| compound | space group | case | functional | remark | result |
|---|---|---|---|---|---|
| NaYBi | I4/mmm | (100) facet, 6.7 Å thin film | WC | - | D(E) averaged from about 0.2 eV below to about 0.2 eV above EF 0.739 states/eV per atom |
| Mg3Sn | - | (0001)-oriented film, with a thickness of about 13 Å | PW91 | - | D(E) averaged from about 0.2 eV below to about 0.2 eV above EF 0.404 states/eV per atom |
| W3Ge2Si4 | Fmm2 | - | PBEsol | - | D(E) averaged from about 0.2 eV below to about 0.2 eV above EF 0.123 states/eV per atom |
| TaV | Cmmm | - | PBEsol | - | D(E) averaged from about 0.2 eV below to about 0.2 eV above EF 1.712 states/eV per atom; Fermi velocity averaged over the Fermi surface 3.963 10⁵ m/s |
| elemental silver (Ag) | R-3m | (0001) facet, 4.7 Å thin film | SCC-DFTB (tight binding) | - | D(E) averaged from about 0.2 eV below to about 0.2 eV above EF 0.346 states/eV per atom |
| TiPt3 | - | (111)-oriented film, about 9 Å thick, with nickel in place of the outermost platinum | PBEsol | - | D(E) averaged from about 0.2 eV below to about 0.2 eV above EF 0.618 states/eV per atom |
| FeCoTe2 | Imm2 | - | PBEsol | - | D(E) averaged from about 0.2 eV below to about 0.2 eV above EF 0.894 states/eV per atom; spin polarization around the Fermi energy -8.07 %; largest single-site spin moment (m_max) 1.615 Bohr magnetons |
| palladium (Pd) | - | (001)-oriented film, with a thickness of about 10 Å | PBEsol | - | D(E) averaged from about 0.2 eV below to about 0.2 eV above EF 2.179 states/eV per atom |
| nickel (Ni) | - | (111)-oriented film, about 14 Å thick, with iron in place of the outermost nickel | PBEsol | - | D(E) averaged from about 0.2 eV below to about 0.2 eV above EF 1.396 states/eV per atom; spin polarization around the Fermi energy -64.74 %; largest single-site spin moment (m_max) 2.304 Bohr magnetons |
| GeSSe | P2/m | - | LDA | doubtful | D(E) averaged from about 0.2 eV below to about 0.2 eV above EF 0.148 states/eV per atom |
| yttrium monochloride (YCl) | R-3m | - | LDA | - | D(E) averaged from about 0.2 eV below to about 0.2 eV above EF 1.766 states/eV per atom; Fermi velocity averaged over the Fermi surface 0.895 10⁵ m/s |
| cadmium metal (Cd) | - | (001)-oriented film, about 11 Å thick, with silver in place of the outermost cadmium | PBE | - | D(E) averaged from about 0.2 eV below to about 0.2 eV above EF 0.288 states/eV per atom |
| IrRh2 | P-3m1 | - | PBE | - | D(E) averaged from about 0.2 eV below to about 0.2 eV above EF 1.233 states/eV per atom |
| Mo2Re | Fmmm | (100) facet, 7.8 Å thin film | r2SCAN | - | D(E) averaged from about 0.2 eV below to about 0.2 eV above EF 1.074 states/eV per atom |
| titanium disilicide (TiSi2) | - | (100)-oriented film, about 7 Å thick, with zirconium in place of the outermost titanium | PBEsol | - | D(E) averaged from about 0.2 eV below to about 0.2 eV above EF 0.651 states/eV per atom |
| TiSiGe | C2/m | (100) facet, 6.9 Å thin film | LDA | - | D(E) averaged from about 0.2 eV below to about 0.2 eV above EF 0.494 states/eV per atom |